Task: estimate the transition-state theory on optB88-vdW//r2SCAN+rVV10 result for the reaction Mo(PhEt)2 → C16H19Mo* + H* (by C-H scission, with the H going to the surface's N; Mo(PhEt)2 = bis(ethylbenzene)molybdenum) on TiN (100), bare (1.16 nm² cell, gas at 10 Pa) (remark: r2SCAN+rVV10 missed its lab check on sticking probabilities; a structure isn't fully relaxed; crowded by its periodic images; the product can fall back, so it assumes a further step that takes 1 s; with estimated vibrations).
Answer: log10 of the net rate per site in s⁻¹ at 150 °C, for this reaction in the absence of competing ones -10.6, log10 of the net rate per site in s⁻¹ at 250 °C, for this reaction in the absence of competing ones -10.6, log10 of the net rate per site in s⁻¹ at 350 °C, for this reaction in the absence of competing ones -11.2 and log10 of the net rate per site in s⁻¹ at 450 °C, for this reaction in the absence of competing ones -11.6

Task: estimate the transition-state theory on rev-vdW-DF2//r2SCAN+rVV10 result for the reaction O-[C4H12NSi]* + Hf(OiPr)4 → O-Hf(OiPr)3* + [C4H12NSi]OiPr (Hf(OiPr)4 = tetraisopropoxohafnium) at a full inhibitor layer of bis(dimethylamino)dimethylsilane (bound by SiMe2(NMe2)2 + H* → SiC4H12N* + C2H7N; 2.1 per nm²), less one molecule per cell, on amorphous SiO2 with 4.1 OH per nm² (1.45 nm² cell, gas at 10 Pa) (remark: not checked against measurements; an unconfirmed saddle; crowded by its periodic images; one patch of a glass that a learned potential made; the reference layer relaxed to a lower form; the slab has a lower form; with estimated vibrations).
Answer: log10 of the net rate per site in s⁻¹ at 150 °C, for this reaction in the absence of competing ones -13.3, log10 of the net rate per site in s⁻¹ at 250 °C, for this reaction in the absence of competing ones -11.6 and log10 of the net rate per site in s⁻¹ at 350 °C, for this reaction in the absence of competing ones -10.5

Q: What does transition-state theory on ωB97M-V//r2SCAN+rVV10 give for the reaction O-[C3H9Si]* + HfI4 → O-HfI3* + [C3H9Si]I at a full inhibitor layer of (dimethylamino)trimethylsilane (bound by SiMe3(NMe2) + H* → SiC3H9* + C2H7N; 2.5 per nm²) on OH-terminated amorphous HfO<sub>2</sub> (6.7 OH nm⁻²) (1.19 nm² cell, gas at 10 Pa) (remark: not checked against measurements; from a constrained structure, not a true saddle; one patch of a glass that a learned potential made; with estimated vibrations)?
A: The log10 of the net rate per site in s⁻¹ at 150 °C, for this reaction in the absence of competing ones is 1.8, the log10 of the net rate per site in s⁻¹ at 250 °C, for this reaction in the absence of competing ones is 3.1 and the log10 of the net rate per site in s⁻¹ at 350 °C, for this reaction in the absence of competing ones is 2.3.

Task: estimate the transition-state theory on r2SCAN+rVV10 result for the reaction O-H* + HfCl4 → O-HfCl3* + HCl at a full inhibitor layer of (dimethylamino)trimethylsilane (bound by SiMe3(NMe2) + H* → SiC3H9* + C2H7N; 2.0 per nm²), less one molecule per cell, on β-Si<sub>3</sub>N<sub>4</sub>(0001) surface terminated with 6.0 OH nm⁻² and 6.0 NH nm⁻² (1.50 nm² cell, gas at 10 Pa) (remark: not checked against measurements; from a constrained structure, not a true saddle; the slab has a lower form; with estimated vibrations).
Answer: log10 of the net rate per site in s⁻¹ at 150 °C, for this reaction in the absence of competing ones -5.1, log10 of the net rate per site in s⁻¹ at 250 °C, for this reaction in the absence of competing ones -1.6 and log10 of the net rate per site in s⁻¹ at 350 °C, for this reaction in the absence of competing ones 0.6

Task: estimate the transition-state theory on optB88-vdW//r2SCAN+rVV10 result for the reaction HfCp2Cl2 → Hf(C5H5)Cl2* + C5H5* (HfCp2Cl2 = dichlorobis(cyclopentadienyl)hafnium) on bare Cu(111) (0.88 nm² cell, gas at 10 Pa) (remark: r2SCAN+rVV10 missed its lab check on sticking probabilities; a higher saddle may lie on the way; crowded by its periodic images; the product can fall back, so it assumes a further step that takes 1 s; the saddle covers only part of the step).
Answer: log10 of the net rate per site in s⁻¹ at 150 °C, for this reaction in the absence of competing ones -5.1, log10 of the net rate per site in s⁻¹ at 250 °C, for this reaction in the absence of competing ones -6.6, log10 of the net rate per site in s⁻¹ at 350 °C, for this reaction in the absence of competing ones -7.7 and log10 of the net rate per site in s⁻¹ at 450 °C, for this reaction in the absence of competing ones -8.4

Q: What does transition-state theory on optB88-vdW//r2SCAN+rVV10 give for the reaction Et2S → C2H5S* + C2H5* (Et2S = diethyl sulfide) on pristine Ru(0001) (1.01 nm² cell, gas at 10 Pa) (remark: r2SCAN+rVV10 missed its lab check on sticking probabilities; a lower path may exist; with estimated vibrations)?
A: The log10 of the net rate per site in s⁻¹ at 150 °C, for this reaction in the absence of competing ones is 3.1, the log10 of the net rate per site in s⁻¹ at 250 °C, for this reaction in the absence of competing ones is 4.2, the log10 of the net rate per site in s⁻¹ at 350 °C, for this reaction in the absence of competing ones is 3.8 and the log10 of the net rate per site in s⁻¹ at 450 °C, for this reaction in the absence of competing ones is 3.2.

Q: What does transition-state theory on r2SCAN+rVV10 give for the reaction [C2F3O2]* + MoO2Cl2 → Cl* + [C2F3O2]MoO2Cl* at a full inhibitor layer of CF3COOH (bound by CF3COOH + OH* → C2O2F3* + H2O; 3.6 per nm²) on amorphous Al2O3 with 7.2 OH per nm² (1.11 nm² cell, gas at 10 Pa) (remark: not checked against measurements; a chelated product may be lower; one patch of a glass that a learned potential made; other bonds change too; the product can fall back, so it assumes a further step that takes 1 s; the slab has a lower form; with estimated vibrations)?
A: The log10 of the net rate per site in s⁻¹ at 250 °C, for this reaction in the absence of competing ones is -16.4, the log10 of the net rate per site in s⁻¹ at 400 °C, for this reaction in the absence of competing ones is -15.8 and the log10 of the net rate per site in s⁻¹ at 550 °C, for this reaction in the absence of competing ones is -15.4.

Q: What does transition-state theory on rev-vdW-DF2//r2SCAN+rVV10 give for the reaction Hthd → C11H19O2* + H* (in which further bonds part too; Hthd = 2,2,6,6-tetramethyl-3,5-heptanedione (enol)) on pristine W(110) (1.48 nm² cell, gas at 10 Pa) (remark: this method missed its lab check on sticking probabilities; other bonds change too)?
A: The log10 of the net rate per site in s⁻¹ at 150 °C, for this reaction in the absence of competing ones is 4.3, the log10 of the net rate per site in s⁻¹ at 250 °C, for this reaction in the absence of competing ones is 4.2, the log10 of the net rate per site in s⁻¹ at 350 °C, for this reaction in the absence of competing ones is 4.2 and the log10 of the net rate per site in s⁻¹ at 450 °C, for this reaction in the absence of competing ones is 4.2.